Simulation summary

- Si: silicon with 1 H added and 2 Si removed, in charge state −1, structure 53a0e7: PBEsol energy difference ΔE with respect to the starting configuration -1.20 eV